{"compound": "reaction B2* → 2 B* on Ru/Si-terminated CsCl-type RuSi(110)", "method": "r2SCAN+rVV10//rev-vdW-DF2", "remark": "not checked against measurements", "Δ_rE for separately adsorbed species [eV]": 0.40}
{"compound": "surface reaction SiCl₃OC(CH₃)(CHC(CH₃)(O))(ads) → SiCl₂OC(CH₃)(CHC(CH₃)(O))(ads) + Cl(ads) on PtSi(011) with Si termination (b < a < c setting)", "method": "harmonic transition-state theory on optB88-vdW//rev-vdW-DF2", "remark": "the same calculation in rev-vdW-DF2 missed its lab check on barriers; a lower, chelated state may have been missed", "log10 of the rate constant of the forward reaction in s⁻¹ at 200 °C": 3.0, "log10 of the rate constant of the forward reaction in s⁻¹ at 300 °C": 4.7, "log10 of the rate constant of the forward reaction in s⁻¹ at 400 °C": 5.8}
{"compound": "amorphous Si3N4 with 4.3 NH2 and 4.3 NH per nm²", "system": "reaction NH2* + MeSH → SMe* + NH3 (MeSH = methanethiol), 1.16 nm² cell, gas at 10 Pa", "method": "transition-state theory on optB88-vdW//r2SCAN+rVV10", "remark": "not checked against measurements; its edge-sharing tetrahedra may be unusually reactive; one patch of a glass that a learned potential made; the slab has a lower form", "Arrhenius activation energy for desorption of the gaseous product at 250 °C [eV]": 0.47, "log10 of the desorption rate constant of the gaseous product in s⁻¹ at 250 °C": 10.1}
{"compound": "amorphous SiO2 with 4.1 OH per nm²", "system": "etch step (*O)2Si(OH)2 + H2O(g) → (*O)Si(OH)3 + *OH (H2O breaking the Si-O back bond, with a neighbouring group of the surface as the proton's relay; once the site has reacted with 1 H2O), at the Si that starts bonded to O at 1.61, O at 1.63, O at 1.63 and O at 1.63 Å, whose 1.63 Å bond breaks, 1.45 nm² cell", "method": "HSE06-D3(BJ)//r2SCAN+rVV10 with a CCSD(T) cluster correction", "remark": "r2SCAN+rVV10 missed its lab check on barriers; one patch of a glass that a learned potential made; one site of one small amorphous model; the surface is metastable, as it has a lower form", "activation energy from the adsorbed state [eV]": 2.11, "transition-state energy relative to the separated reactants [eV]": 1.44, "reverse barrier height [eV]": 1.65}
{"compound": "diamond cubic Si", "space_group": "Fd-3m", "system": "Ga on Si's site next to interstitial C, in its lowest form at each charge", "method": "DD-r2SCAN", "(-/0) acceptor level above the valence band [eV]": 0.76, "pressure coefficient of ε(0/-1) − E_V [meV/GPa]": -6, "pressure coefficient of E_C − ε(0/-1) [meV/GPa]": -11}
{"compound": "MgO with a hydroxylated (111) face carrying bridging OH at an areal density of 13.1 nm⁻²", "system": "Al atom (bonded to 3 Cl, and to 3 O of the surface) of intact adsorbed AlCl3, 1.09 nm⁻² coverage", "method": "r2SCAN ΔSCF on r2SCAN+rVV10 geometries", "remark": "not checked against measurements", "ΔBE(Al 2p3/2) vs. gas-phase AlCl₃ (reference Al bonded to 3 Cl) [eV]": -5.37, "initial-state contribution to the aluminum 2p3/2 chemical shift from aluminum with 3 bonded chlorine neighbours in AlCl₃ vapour [eV]": -4.25, "screening contribution to the Al 2p3/2 binding energy shift with respect to Al bound to 3 Cl atoms in gaseous AlCl₃ [eV]": -1.12}
{"compound": "amorphous InGaZnO₄ with a low mass density of 4.75 g cm⁻³", "system": "O atom (bonded to 3 In; to 3 In and 1 Zn without the defect; 2.48 Å from the defect) at an O vacancy (charge +2; the missing O was bonded to 2 In and 1 Zn; nearest metals In at 2.2 Å, Zn at 2.3 Å, In at 2.4 Å, Ga at 3.2 Å and In at 3.5 Å)", "method": "HSE06 on r2SCAN geometries", "remark": "such values missed their lab check; a learned potential made the glass; includes a lasting rearrangement of the glass", "nuclear quadrupole coupling constant C_Q of ¹⁷O [MHz]": 4.18}
{"compound": "reaction NH₃* + F* → NH₂* + HF* on Al-terminated θ-CuAl₂(001)", "method": "harmonic transition-state theory on optB88-vdW//rev-vdW-DF2", "remark": "the same calculation in rev-vdW-DF2 missed its lab check on barriers", "base-10 logarithm of the per-site forward rate constant in s⁻¹ at 200 °C and unit coverages": -5.4, "base-10 logarithm of the per-site forward rate constant in s⁻¹ at 300 °C and unit coverages": -2.4, "base-10 logarithm of the per-site forward rate constant in s⁻¹ at 400 °C and unit coverages": -0.2, "lg(k_rev/s⁻¹) at 300 °C, site-normalised, unit coverages": 8.3}
{"compound": "the reaction Ta(NH2)Cl4* → Ta(NH2)Cl3* + Cl* on N-terminated ε-TaN(10-11)", "method": "optB88-vdW//rev-vdW-DF2", "remark": "this method puts whole depositions too far uphill; a bond is so stretched that an adsorbate may be little more than its pieces", "Δ_rE for separately adsorbed species [eV]": -1.33}
{"compound": "initially bare Ru(0001), then modified (added Cl: 7.9 per nm²)", "system": "recoil ejection of Cl from the surface, kick along the outward normal to the Cl atom, which has 3 Cl-Ru bonds to the surface and is outermost, 0.76 nm² cell at 0 K, one trajectory after a recoil of 3.513 eV", "method": "r2SCAN molecular dynamics", "normal translational energy E_n of Cl at time 13.79 fs [eV]": 2.74, "normal translational energy E_n of Cl at time 26.2 fs [eV]": 1.97, "normal translational energy E_n of Cl at time 44.26 fs [eV]": 1.26, "normal translational energy E_n of Cl at time 66.78 fs [eV]": 0.81, "normal translational energy E_n of Cl at time 88.73 fs [eV]": 0.63}
{"compound": "cluster of 4 Cu atoms on Mo(110)", "system": "most stable cluster geometry obtained, surface reaction not included", "method": "GGA-PBEsol", "remark": "the same calculation in r2SCAN+rVV10 missed its lab check", "E_b = [n E_adatom/slab − E_cluster/slab − (n − 1) E_slab]/n [eV]": 0.26, "single-atom removal energy, referenced to an isolated adatom on the surface [eV]": 0.45, "E_f/atom, referenced to the bulk metal [eV]": 0.07, "E_b = (E_slab + n E_atom − E_cluster/slab)/n [eV]": 4.00, "ΔE of fission into supported clusters of size 2 and 2 [eV]": 0.51}
{"compound": "monoclinic HfO2", "space_group": "P21/c", "system": "F on O's site, in its lowest form at each charge", "method": "DD-r2SCAN", "remark": "the supercell may bias an open shell's anisotropy; not checked against measurements", "slope of the defect formation energy versus biaxial strain in the (001) plane (tensile positive) for charge state 0 [meV/%]": -16, "∂E_form/∂ε for [100] uniaxial loading with free lateral relaxation, tensile strain positive, charge 0 [meV/%]": -40}
{"compound": "the gas-phase dissociation CH2FCH2F → CH2FCH2 + F", "system": "parent molecule: 1,2-difluoroethane", "method": "ωB97M-V//ωB97X-D3(BJ)", "remark": "not checked against measurements", "energy required to break the bond at T = 0 K [eV]": 4.79}
{"compound": "Pb on pristine free-standing 1L h-BN (single atom)", "system": "as adsorbed", "method": "r2SCAN+rVV10", "Pb Bader charge [e]": 0.03, "m_Hirshfeld(Pb) [μB]": 1.71, "M_tot [μB]": 2, "nearest-neighbor Pb–N distance [Å]": 2.77}
{"compound": "NO* + * → N* + O* on Al/Ni-terminated NiAl(110), with * a surface site", "method": "optB88-vdW//rev-vdW-DF2", "remark": "the same calculation in rev-vdW-DF2 missed its lab check", "transition-state energy relative to the adsorbed reactant [eV]": 0.19}
{"compound": "cyclo[CH(Si)CHCHCHCH] adsorbed on δ-phase Ni₂Si(100) with Ni termination (axes b < a < c)", "method": "rev-vdW-DF2", "net adsorbate charge (Bader partitioning of the electron density) [e]": 0.07, "ΔWF on adsorption, 1.05 nm² per adsorbate [eV]": -0.72, "upper end of the adsorbate's harmonic vibrational spectrum [cm^-1]": 3099}
{"compound": "single gas-phase pair of neutral Zr and Pd atoms", "system": "lowest-lying state found, central collision (b = 0), energy in the centre-of-mass frame", "method": "scalar-relativistic PBE0", "remark": "not checked against measurements", "r_min at 1 eV [Å]": 1.779, "r_min at 3 eV [Å]": 1.706, "r_min at 10 eV [Å]": 1.559, "r_min at 30 eV [Å]": 1.371, "r_min at 100 eV [Å]": 1.130, "r_min at 300 eV [Å]": 0.910}
{"compound": "polar orthorhombic ZrO₂ (space group Pca2_1) with 6.25% of the cations replaced by Lu and 6.25% by Ta", "system": "fully relaxed (zero stress), one Zr₂₈Lu₂Ta₂O₆₄ SQS realization, single ferroelectric domain, Voigt axes 1 ∥ long lattice vector and 3 ∥ P counted from fluorite", "method": "GGA-PBEsol", "remark": "not checked against measurements", "C44 [GPa]": 81, "C55 [GPa]": 83, "C66 [GPa]": 119}
{"compound": "the aqueous oxidation of the Si-Ge bond of SiH(SiH3)2-GeH3 (a cluster model of SiGe) by peracetic acid", "system": "3 further explicit waters, etchant at 1 mol/L, one-step oxidation", "method": "ωB97M-V/C-PCM//B3LYP-D4", "remark": "this method missed its lab check; the change with temperature is unreliable; ωB97M-V's barriers for Ge and SiGe are far above those from measured etch rates", "log10 of the Eyring rate constant per bond (s⁻¹) at 80 °C and 1 M etchant": -9.0}
{"compound": "gas-phase dissociative ionization e⁻ + nBuSH → nBu + SH⁺ + 2 e⁻", "system": "parent molecule: 1-butanethiol", "method": "r2SCAN-D4//ωB97X-D3(BJ)", "remark": "not checked against measurements", "thermochemical threshold at 0 K [eV]": 13.27}
{"compound": "near-interface oxygen vacancy in a-Al₂O₃/a-InGa₃Zn₂O₈", "system": "1.1 Å into the amorphous InGa3Zn2O8 from interface 1, total charge +2, reaction: H in the O vacancy + H on a nearby anion → the vacancy + H2", "method": "r2SCAN + harmonic transition-state theory", "remark": "one path at one site in one model; the reactants have a lower arrangement; only H's modes are counted; no tunnelling; not checked against measurements", "H/D KIE for the forward step at 125 °C": 2.7, "H/D KIE for the forward step at 400 °C": 2.0}
{"compound": "H⁻ formation from gaseous RuHCl₂ by electron-induced ion-pair dissociation, leaving RuCl₂⁺", "method": "ωB97M-V//ωB97X-D3(BJ)", "remark": "not checked against measurements", "thermochemical threshold at 0 K [eV]": 11.26}
{"compound": "amorphous Zn₂SiO₄ network", "system": "reaction Zn-O + H2O → Zn-OH + H-O of one molecule with one Zn-O bond, one site picked for a low TS, d(Zn–O) = 1.93 Å, CN(attacked Zn) = 4 O, CN(leaving O) = 1 Si + 2 Zn, angles to the bond at O = 107°, 117°", "method": "r2SCAN+rVV10", "remark": "this method missed its lab check on reaction energies; a learned potential made the glass; other bonds change too; the search is unsure in glasses with a metal; the attacked bond doesn't fully break", "ΔG_rxn (25 °C, each gas at 1 bar) [eV]": -0.44, "ΔG_rxn (400 °C, each gas at 1 bar) [eV]": 0.19, "ΔG_rxn (900 °C, each gas at 1 bar) [eV]": 1.00}
{"compound": "NiSi", "space_group": "Pnma", "system": "vacancy-mediated migration of gold, replacing silicon, paired with a silicon vacancy, b the shortest and c the longest axis", "method": "optB86b-vdW on r2SCAN geometries", "remark": "not checked against measurements; activation energies built on it missed their lab check", "energy barrier for migration parallel to [010] [eV]": 1.31, "upper bound on the 3D migration barrier [eV]": 1.52, "E_saddle,max (solute hops) − E_min (solute–vacancy pair) [eV]": 0.36}